gaseous RuF2(CO)⁻, doublet, anion of: carbonyldifluororuthenium by ωB97X-D3(BJ) => distance from central Ru to ligand F 1.956 Å, interatomic distance d(Ru-C) 1.748 Å, ∠C–Ru–F 102 °, angle between two Ru–F bonds 156 °